First-principles data

Within DFT-PBEsol, AlB2-type ScB2 (P6/mmm, hexagonal) is found to have a calculated density of 3.749 g/cm³, a mean NN distance of 2.039 Å, a lattice parameter a of 3.126 Å, a unit-cell parameter c of 3.484 Å and an average distance from the Sc site to its 12 nearest neighbors of 2.508 Å. Experiment gives ScB2 (P6/mmm) a density of 3.67 g/cm³ (AlB2 type, 298 K) and a = 3.146, c = 3.518 Å (hexagonal). Within DFT-PBEsol, Cu3OI (Pm-3m, cubic) is found to have a calculated density of 7.703 g/cm³, a mean NN distance of 2.251 Å, a lattice parameter a of 4.158 Å and an average distance from the Cu site to its 2 nearest neighbors of 2.079 Å. WHfTaC3 (I4mm, tetragonal) was studied in DFT (r2SCAN), where its calculated density equals 14.27 g/cm³, its mean NN distance equals 2.222 Å, its lattice parameter a equals 3.167 Å, its unit-cell parameter c equals 13.44 Å and its average distance from the Hf site to its 6 nearest neighbors equals 2.251 Å. Al (+0.5% uniaxial strain along [110]) was studied in DFT-PBEsol, where its calculated density equals 2.761 g/cm³, its mean NN distance equals 2.835 Å, its shortest Al nearest-neighbour distance equals 2.835 Å, its first-shell Al bond distance (max.) equals 2.853 Å and its mean lateral strain ε_lat equals -0.090 %. Experimentally, unstrained Al (cubic, Fm-3m) has a density of 2.7 g/cm³ (293 K).